Computed values

Task: estimate the HISS result for C_Si near the SiO2/4H-SiC polar-face interfaces (model 3) (1.7 Å deep in a-SiO2 on Si-face 4H-SiC (0001), interface 1, 4 O neighbours) (remark: one site in one model; a metastable level in HSE06; the same calculation in HSE06 missed its lab check).
Answer: transition level above valence band of 4H-SiC (-1/-2) 2.91 eV